| compound | case | functional | mean bond length from W to the ligand's O on N [Å] | mean bond length from W to the ligand's carbonyl O [Å] | ⟨r(W–O<sub>oxo</sub>)⟩ [Å] | mean tungsten–oxygen distance for coordinated OH⁻ [Å] | mean tungsten–oxygen distance for inner-sphere water ligands [Å] | count of donated hydrogen bonds to outer-sphere water |
|---|---|---|---|---|---|---|---|---|
| aqueous-phase [WO<sub>2</sub>(C<sub>2</sub>H<sub>4</sub>NO<sub>2</sub>)(OH)(H<sub>2</sub>O)] | octahedral, singlet, ligand bound by 1 O on N and 1 carbonyl O, protonated at amide N; ligand, in any protonation state: acetohydroxamate | B3LYP-D4/C-PCM with 12 explicit outer waters | 2.058 | 2.211 | 1.750 | 1.880 | 2.269 | 4 |